{"formula": "Zn2SnO4 (100) (Imma) [spinel (110)] deposited on TiO2 (110) (P4_2/mnm), coincidence cell 2", "xc": "r²SCAN+rVV10 with HSE06 band edges", "valence offset (film less substrate) [eV]": -0.196, "conduction offset (film less substrate) [eV]": -0.755}
{"formula": "Ba2PCl (0001) (R-3m) deposited on CuAlS2 (103) (I-42d)", "xc": "r²SCAN+rVV10 with HSE06 band edges", "valence offset (film less substrate) [eV]": 1.40, "conduction offset (film less substrate) [eV]": 0.0753}